DFT results

Ba4HfO6 (R-3c) was studied in r2SCAN, where its Pugh's ratio B/G equals 2.12, its longitudinal wave velocity equals 4.48 km/s, its transverse wave speed cT equals 2.41 km/s, its average sound speed v_avg equals 2.69 km/s, its Debye characteristic temperature equals 304 K and its glass limit of κ_lat equals 0.75 W/mK.

C32H20B2F20P2 (P-1) was studied in r²SCAN+rVV10, where its E_form equals -0.6 eV per atom.